DFT results

1. BaPbF6 in R-3, (11-20) surface, 11.1 Å film: hybrid DFT (HSE06) computed band gap 5.49 eV
2. Zn2SrAs2, (100)-oriented film, thickness ≈ 8 Å, indices referred to the ordered cell, P substituted for the outermost As: hybrid DFT (HSE06) computed band gap 0.48 eV
3. Al3In5Ba2 in P-4m2, #115: DFT (PBEsol) computed band gap 0.00 eV
4. Cs2GeCl3Br in Fmm2: evGW0@r2SCAN computed band gap 2.82 eV
5. Ag2ClBr in I-42d, (110) surface, 4.2 Å film: HSEsol computed band gap 3.49 eV
6. InAlO2 in I4mm, #107: hybrid DFT (HSE06) computed band gap 3.39 eV
7. rock-salt barium polonide, (110)-oriented surface, film thickness 7.5 Å: sX-LDA computed band gap 0.81 eV
8. V2CoPd in P4/mmm, (110) surface, 3.7 Å film: MS-PBEl computed band gap 0.00 eV
9. MgBeHg6S8 in F-43m: hybrid DFT (HSE06) computed band gap 1.40 eV
10. TlRbS in P3m1, #156, (11-20)-oriented surface, film thickness 8.6 Å: HISS computed band gap 2.49 eV
11. Cd3SeTe2 in Cc, (010) surface, 6.7 Å film: HISS computed band gap 2.48 eV
12. Al2NiCo in P4/mmm, #123: hybrid DFT (HSE06) computed band gap 0.00 eV
13. ZnHgSeTe in Pmn2_1, #31: r2SCAN-L computed band gap 0.00 eV
14. Rh2CoSeS3 in R-3m, #166: hybrid DFT (HSE06) computed band gap 0.00 eV
15. Ga2CuLiSe4 in I-42m, #121: hybrid DFT (HSE06) computed band gap 1.63 eV
16. BiRu2Sc, (110)-oriented film, ~9 Å thick, outermost Ru replaced by Cu: hybrid DFT (HSE06) computed band gap 0.00 eV